A C atom (bonded to 1 C at 1.55 Å and 3 Si at 1.89 to 1.94 Å; bonded to the added C; 1.3 Å into the 4H-SiC from the interface) at C on Si's site (charge -1; spin moment 1 μB; 2.3 Å into the 4H-SiC from the interface) in a stack of SiO₂/4H-SiC(11̄00) interface was studied in HSE06 ΔSCF (remark: atoms' shifts narrowly missed their lab check; one small model of the interface; the mean of any spin-split line), where its E_B(C 1s) − ⟨E_B⟩(C 1s inside defect-free 4H-SiC) equals 0.22 eV. Si/Ti-terminated C54-TiSi₂(131) with one Si atom 4.6 Å below the surface replaced by Ru (axes a < b < c) was studied in BEEF-vdW on rescaled rev-vdW-DF2 geometries (remark: the same calculation in rev-vdW-DF2 missed its lab check on pure metals), where its Ru_Si defect formation energy with chemical potentials from solid Ru and solid Si equals 1.38 eV. Within r2SCAN molecular dynamics, the recoil ejection of HfF3 from the surface of rearranged form of fluorinated monoclinic HfO2(-111), with F, then modified (O replaced by 2 F: 0.8 per nm²) (kick along the outward normal to the group HfF3 as a whole, which has 3 Hf-F bonds to the surface and whose Hf lies 1.07 Å below the highest atom, 1.31 nm² cell at 0 K, one trajectory after a recoil of 9.752 eV) (remark: may be off, as the trajectory didn't conserve energy well) is found to have an instantaneous restoring force experienced by the HfF₃ moiety at time 20.04 fs of 3.24 eV/Å, an instantaneous restoring force experienced by the HfF₃ moiety at time 38.04 fs of 3.08 eV/Å, an instantaneous restoring force experienced by the HfF₃ moiety at time 62.04 fs of 2.11 eV/Å, an instantaneous restoring force experienced by the HfF₃ moiety at time 86.04 fs of 1.35 eV/Å, an instantaneous restoring force experienced by the HfF₃ moiety at time 110.04 fs of 0.89 eV/Å and an instantaneous restoring force experienced by the HfF₃ moiety at time 137.04 fs of 0.65 eV/Å. Within transition-state theory on RPBE//r2SCAN+rVV10, the ligand transfer F* + SiH4 → H* + SiH3F, which hands H to a top Ga atom (originally bonded to 3 F and 2 O) on fluorinated β-phase Ga₂O₃(010) with 11.6 F per square nanometre (1.37 nm² cell) (remark: r2SCAN+rVV10 missed its lab check on barriers; the surface is metastable, as it has a lower form) is found to have a log10 of the rate per empty site in s⁻¹ for gas-phase reactant at 1 Torr crossing the barrier at 150 °C of -4.2, a log10 of the rate per empty site in s⁻¹ for gas-phase reactant at 1 Torr crossing the barrier at 250 °C of -2.9 and a log10 of the rate per empty site in s⁻¹ for gas-phase reactant at 1 Torr crossing the barrier at 350 °C of -1.9. interstitial hydrogen in amorphous indium gallium zinc oxide (In:Ga:Zn = 1:1:2) (162-atom sample no. 1) was studied in HISS + transition-state theory with r2SCAN prefactors (remark: a learned potential made the glass; the activation energy is too high, to judge by measurements), where its activation energy of the defect diffusion coefficient, charge +1, 100–400 °C equals 1.46 eV and its log10 of the pre-exponential factor of the diffusion coefficient in cm²/s, q = +1, from 100 to 400 °C equals 0.2. Within G0W0@ωB97X-D3(BJ)//ωB97X-D3(BJ), gaseous Ge(SH)3 (name: tris(sulfanyl)germanium) (remark: not checked against measurements) is found to have a vertical ionization energy from occupied level 1 (counted from the HOMO, degenerate levels as one) of 8.2 eV, a vertical ionization energy from occupied level 2 (counted from the HOMO, degenerate levels as one) of 9.9 eV, a vertical ionization energy from occupied level 3 (counted from the HOMO, degenerate levels as one) of 10.1 eV, a vertical ionization energy from occupied level 4 (counted from the HOMO, degenerate levels as one) of 10.5 eV, a vertical ionization energy from occupied level 5 (counted from the HOMO, degenerate levels as one) of 10.9 eV and a vertical ionization energy from occupied level 6 (counted from the HOMO, degenerate levels as one) of 11.5 eV. The band of the bend of OH bonded to Ga and In (the 3rd highest in wavenumber of 4 such; 2 modes per cell) at the reacting site before the step O-H* + O-AlCl2* → (O)2AlCl* + HCl (earlier: AlCl3 monomer binds at O-H and loses Cl as HCl) on a-InGaZnO₄ with 6.9 surface OH sites per nm² (1.2 nm² cell) was studied in r2SCAN+rVV10 (remark: not checked against measurements; one small patch, and a learned potential made the glass; other bonds also changed, which the equation doesn't show), where its infrared intensity per cell for polarization perpendicular to the surface equals 14 km/mol. An Au dopant on a B site in NbB₂ (space group P6/mmm) was studied in RPBE on r2SCAN geometries (remark: not checked against measurements), where its Au impurity formation energy, referenced to bulk Au and bulk B equals 4.24 eV. Within r2SCAN meta-GGA, m-Hf₀.₅Zr₀.₅O₂ (space group P21/c) with uncompensated oxygen vacancies at 3.12% of oxygen sites (clamped to the polar phase's (001) plane at -2% biaxial strain, in its own lowest orientation, one quasi-random Hf16Zr16O62 cell) (remark: not checked against measurements) is found to have a minimum pseudocubic lattice parameter of 4.951 Å, a length of the middle pseudocubic axis of 5.156 Å and a longest pseudocubic axis of 5.361 Å. the gas-phase dissociation Pt(NH2)(acac)⁻ → Pt(NH2) + acac⁻ (acac: acetylacetonato) was studied in ωB97M-V//ωB97X-D3(BJ) (remark: not checked against measurements), where its fragmentation energy at 0 K equals 1.90 eV. the aqueous cleavage of the Ge-Ge bond of Ge(OH)2-Ge on an edge of a ten-atom cage cut from germanium and capped with H, as on a (100) face (a cluster model of germanium) by F⁻ (3 further explicit waters, etchant at 1 mol/L, associative path) was studied in ωB97M-V/SMD//B3LYP-D4 (remark: this method missed its lab check; the change with temperature is unreliable; ωB97M-V's barriers for Ge and SiGe are far above those from measured etch rates), where its activation free energy at 80 °C (largest rise from the reactants or any earlier minimum) equals 134.7 kJ/mol and its lg(k/s⁻¹) per bond from Eyring theory at 80 °C and c(etchant) = 1 mol/L equals -7.1. Within HSE06 hybrid DFT, interstitial H near the interface of amorphous La2O3 on amorphous SiO2 (4.0 Å into the amorphous La2O3 from interface 1, bonded to 1 La + 1 O at charge +1, bonded to 3 La at charge -1) (remark: one site in one model; the H stays a proton, with its electrons on the stack's own atoms; a charge may be bound only by the small cell; this method missed its lab check) is found to have an isotropic La-139 hyperfine coupling constant of the atom with the largest spin density, charge state 0 of 154.9 MHz.